First-principles data

| Compound | System | Theory | P-C distance (center to ligand) [Å] | P-Si distance [Å] | C-P-C angle [degrees] | C-P-Si angle [degrees] |
|---|---|---|---|---|---|---|
| gaseous PMe2(SiMe3)⁺ | doublet, cation of: dimethyl(trimethylsilyl)phosphine | ωB97X-D3(BJ) | 1.799 | 2.305 | 109 | 117 |